* AlLuSiON glass (25 at.% Al, 14.7 at.% Lu, 4.9 at.% Si, 27.7 at.% O and 27.7 at.% N): r2SCAN+rVV10 (remark: a learned potential made the glass) average BEC of Al 2.64 e, average BEC of Lu 3.50 e, average BEC of N -2.53 e, average BEC of O -2.22 e, average BEC of Si 2.99 e
* zirconium lanthanum tellurium oxide glass (Zr/(Zr+La+Te) = 0.35, La/(Zr+La+Te) = 0.13): r2SCAN+rVV10 (remark: a learned potential made the glass) average BEC of La 4.37 e, average BEC of O -2.29 e, average BEC of Te 3.98 e, average BEC of Zr 5.07 e
* amorphous Zn62Ge30In8 oxide: r2SCAN+rVV10 (remark: a learned potential made the glass) average BEC of Ge 3.34 e, average BEC of In 3.21 e, average BEC of O -1.92 e, average BEC of Zn 2.13 e
* hafnium magnesium zirconium oxide glass (Mg/(Hf+Mg+Zr) = 0.28, Zr/(Hf+Mg+Zr) = 0.22): r2SCAN+rVV10 (remark: a learned potential made the glass) average BEC of Hf 4.84 e, average BEC of Mg 2.16 e, average BEC of O -2.39 e, average BEC of Zr 4.91 e
* ZTO glass (Sn:Zn = 70:30): r2SCAN+rVV10 (remark: a learned potential made the glass) average BEC of O -2.07 e, average BEC of Sn 4.07 e, average BEC of Zn 2.22 e
* hafnium lanthanum titanium oxide glass (La/(Hf+La+Ti) = 0.22, Ti/(Hf+La+Ti) = 0.19): r2SCAN+rVV10 (remark: a learned potential made the glass) average BEC of Hf 4.99 e, average BEC of La 4.33 e, average BEC of O -2.51 e, average BEC of Ti 4.56 e
* tin zirconium zinc oxide glass (Zr/(Sn+Zr+Zn) = 0.3, Zn/(Sn+Zr+Zn) = 0.06): r2SCAN+rVV10 (remark: a learned potential made the glass) average BEC of O -2.22 e, average BEC of Sn 4.16 e, average BEC of Zn 2.28 e, average BEC of Zr 5.03 e
* AlSiBaON glass (17.1 at.% Al, 13.4 at.% Si, 11.3 at.% Ba, 47.1 at.% O and 11.1 at.% N): r2SCAN+rVV10 (remark: a learned potential made the glass) average BEC of Al 2.57 e, average BEC of Ba 2.64 e, average BEC of N -2.20 e, average BEC of O -1.90 e, average BEC of Si 3.01 e